DFT results

Task: estimate the r²SCAN+rVV10 result for the 8-formula-unit BaTiO3 perovskite supercell with 1 Mg substituted for Ti and 2 La for Ba (stress-free Cm structure, most stable atomic arrangement found) (remark: not checked against measurements).
Answer: effective number of nearest neighbors around La 10.9, maximum La displacement from the ideal position 0.23 Å, avg. bond distance for Ti 1.953 Å, shortest nearest-neighbour bond length at Ti sites 1.854 Å, effective number of nearest neighbors around Ti 5.5 and maximum Ti displacement from the ideal position 0.18 Å

Task: estimate the r²SCAN+rVV10 result for ZrO2 + 6.25 at.% La (cation basis), orthorhombic Pbca, antipolar, with 1.56% of O sites empty to balance the dopant charge (polar-phase (111) in-plane lattice, ε∥ = -1%, this phase in its lowest-energy epitaxial orientation, single quasirandom Zr30La2O63 supercell).
Answer: effective coordination number around La 6.5, mean bond length of lanthanum atoms 2.380 Å, effective coordination number around Zr 6.7, mean bond length of zirconium atoms 2.142 Å, effective coordination number around O 3.4 and mean bond length of oxygen atoms 2.145 Å

Task: estimate the r²SCAN+rVV10 result for Hf0.75Zr0.25O2 + 12.5 at.% La (cation basis), orthorhombic Pbca, antipolar, with 3.12% of O sites empty to balance the dopant charge (fully relaxed, single Hf21Zr7La4O62 SQS).
Answer: effective coordination number around La 7.0, mean bond length of lanthanum atoms 2.421 Å, effective coordination number around Hf 6.5, mean bond length of hafnium atoms 2.125 Å, effective coordination number around Zr 6.6 and mean bond length of zirconium atoms 2.153 Å

Q: What does r²SCAN+rVV10 give for the polar Pca2₁ phase of HfO2 with 6.25 cat.% La and compensating vacancies on 1.56% of O sites (polar-phase (111) in-plane lattice, ε∥ = -1%, this phase in its lowest-energy epitaxial orientation, single quasirandom Hf30La2O63 supercell)?
A: The effective coordination number around La is 6.5, the mean bond length of lanthanum atoms is 2.381 Å, the effective coordination number around Hf is 6.6, the mean bond length of hafnium atoms is 2.123 Å, the effective coordination number around O is 3.3 and the mean bond length of oxygen atoms is 2.128 Å.

Q: What does r²SCAN+rVV10 give for Hf0.25Zr0.75O2 + 12.5 at.% La (cation basis), orthorhombic Pbca, antipolar, with 3.12% of O sites empty to balance the dopant charge (fully relaxed, single Zr21Hf7La4O62 SQS)?
A: The effective coordination number around La is 7.1, the mean bond length of lanthanum atoms is 2.427 Å, the effective coordination number around Zr is 6.5, the mean bond length of zirconium atoms is 2.142 Å, the effective coordination number around Hf is 6.6 and the mean bond length of hafnium atoms is 2.131 Å.